DFT results

compound	space group	functional	single-crystal elastic constant C13 [GPa]	single-crystal elastic constant C33 [GPa]	single-crystal elastic constant C44 [GPa]	ν$_{H}$
Bi$_{2}$S$_{2}$Se	R3m, No. 160	rev-vdW-DF2	20.61	37.07	21.00	0.241